1. LaRu2/aluminum nitride (0001): r2SCAN γ_int 1.06 J/m2
2. LuSi on 6H-SiC(000-1): r2SCAN γ_int 2.03 J/m2
3. titanium monosulfide/gallium nitride (0001): r2SCAN γ_int -0.05 J/m2
4. Ta2Ni/zinc oxide (000-1): r2SCAN γ_int -1.49 J/m2
5. yttrium dicarbide/gallium nitride (10-10): r2SCAN γ_int 0.59 J/m2
6. strontium monogermanide/H-terminated diamond(110): r2SCAN γ_int -0.09 J/m2
7. nickel monoaluminide/SiGe(001): r2SCAN γ_int 1.13 J/m2
8. ZrRu/F-terminated diamond(111): r2SCAN γ_int -4.27 J/m2
9. palladium monogermanide/AlGaSb2(001): r2SCAN γ_int 0.42 J/m2
10. WIr/gallium nitride (0001): r2SCAN γ_int 2.46 J/m2
11. scandium arsenide/H-terminated diamond(110): r2SCAN γ_int 0.66 J/m2
12. RuSb on Ge(111): r2SCAN γ_int 0.37 J/m2
13. rhenium monosilicide/silicon(001): r2SCAN γ_int 1.55 J/m2
14. ruthenium dioxide/AlGaN2(000-1): r2SCAN γ_int -2.11 J/m2
15. VPd2/gallium nitride (0001): r2SCAN γ_int 1.51 J/m2
16. Zr on ZnO(000-1): r2SCAN γ_int -6.73 J/m2
17. molybdenum sesquisulfide/3C-SiC(001): r2SCAN γ_int 0.86 J/m2
18. ScGa3 on Si(110): r2SCAN γ_int 0.57 J/m2
19. Pt3In on AlN(0001): r2SCAN γ_int 1.87 J/m2
20. rhodium silicide/zinc sulfide (110): r2SCAN γ_int 1.61 J/m2
21. strontium/zinc telluride (001): r2SCAN γ_int -4.21 J/m2
22. Mo3Os/beryllium telluride (001): r2SCAN γ_int 1.80 J/m2
23. BaSi on Si(001): r2SCAN γ_int 0.48 J/m2
24. gadolinium disilicide/silicon(110), with Sn segregation: r2SCAN γ_int 0.73 J/m2